Simulation summary

Q: What does r²SCAN+rVV10 give for the (010) surface of Cl8O3P2Sn (P-1) (top layer Cl, then Cl, Cl and Cl)?
A: The half the trace of the surface stress tensor (tensile positive) is 0.0 N/m.

Q: What does DFT-r2SCAN give for the (0001) surface of CaCu5-type Cu5Sr (top layer SrCu2, then 3 Cu)?
A: The WF is 2.77 eV.

Q: What does r²SCAN with HSE06 band edges give for nitrogen incorporated on the oxygen sublattice in GaLa3O6 (Cmc21) (Wyckoff site 4a, x = 0, y = 0.45, z = 0.7)?
A: The unpaired electron count at charge +3 is 2, the unpaired electron count at charge +2 is 1, the unpaired electron count at charge +1 is 0.00, the unpaired electron count at charge 0 is 1 and the unpaired electron count at charge -1 is 0.00.

Task: estimate the r²SCAN with HSE06 band edges result for a fluorine vacancy in beta-AlBaF5 (Wyckoff 4e, x = 0.43, y = 0.62, z = 0.45).
Answer: unpaired electron count at charge +1 0.00, unpaired electron count at charge 0 1 and unpaired electron count at charge -1 0.00

Q: What does r²SCAN with HSE06 band edges give for arsenic incorporated on the silicon sublattice in chalcopyrite CdP2Si?
A: The free-to-bound emission linewidth at 300 K (hole capture in charge state 0) is 0.26 eV.

Task: estimate the DFT-r2SCAN result for the (010) surface of Ho2Ni2Pb (Cmmm) (top layer Ho, then Ni and, on the other side, top layer Pb, then Ho).
Answer: mean surface energy γ 1.12 J m⁻² and azimuthally averaged mean surface stress (tensile > 0) 1.5 N/m

Q: What does DFT-r2SCAN give for a neutral strontium vacancy in O7Sr2Ta2 (Cmc21) (4a position, fractional coordinates 0, 0.05, 0, strontium-rich environment)?
A: The ΔEf is 9.79 eV.

Q: What does r²SCAN+rVV10 with HSE06 band edges give for a strontium-on-rubidium antisite defect in Rb2S4SrTh (P2/m) (1e site, x = 0.5, y = 0.5, z = 0, in the growth limit that most favours the defect) (remark: further charges may be stable)?
A: The defect formation energy E^f for a mid-gap Fermi level is -0.96 eV.